DFT results

- ordered Hf0.75Ti0.25O2 [I-42m]: GGA-PBEsol calculated widest gap near the Fermi level 3.367 eV, calculated gap between filled and empty levels 3.367 eV